Calculated properties

- TiN(001)–amorphous HfO2–TiN(001) junction, Ti atom (bonded to 1 O at 1.89 Å and 6 N at 2.07 to 2.33 Å; bonded to the added O; 2.1 Å into the electrode from the electrode's outer plane) at interstitial O (3.2 Å into the electrode from the electrode's outer plane) in a stack: r2SCAN ΔSCF (remark: atoms' shifts narrowly missed their lab check; one small model of the interface; the stack has a lower, rebuilt form) Ti 2p core-level shift (CLS) referenced to the same atom in the defect-free cell 0.26 eV
- rutile TiO2 (P42/mnm), Zn on Ti's site, charge -2, atom: Ti with 6 O at 1.88 to 2.00 Å, 2.9 Å from the defect: r2SCAN ΔSCF (remark: such values missed their lab check, which had only other elements) Ti 2p core-level shift relative to the perfect crystal -0.18 eV, Ti 2p initial-state CLS vs. defect-free bulk -0.19 eV, screening contribution to the Ti 2p binding-energy shift with respect to the pristine crystal 0.01 eV